| Formula | Symmetry | Case | Method | Result | observed |
|---|---|---|---|---|---|
| H2O | Pn-3m | - | DFT-r2SCAN | energy of formation -0.7 eV/atom | H2O (ice, P63/mmc): formation enthalpy = -292.72 kJ/mol (298 K) |
| BiCs3Cl6 | P21/c | - | r²SCAN+rVV10 | density 3.60 g/cm³; energy above competing phases 34 meV/atom; cohesive energy 3.22 eV/atom | BiCs3Cl6 (C2/c): density = 3.64 g/cm³ (298 K) |
| CsRhPbSn3 | Fmm2 | (010) surface | DFT-PBE | surface energy 0.2 J/m2 | - |
| Cd2HgF6 | P-3m1 | - | r²SCAN+rVV10 | density-of-states mass of the electrons 0.42 mₑ; electron mass in the lightest direction 0.41 mₑ; electron mass in the heaviest direction 0.48 mₑ; electrons' distance to the next band at their edge 2.88 eV; density-of-states mass of the holes 8.03 mₑ; hole mass in the lightest direction 2.82 mₑ | - |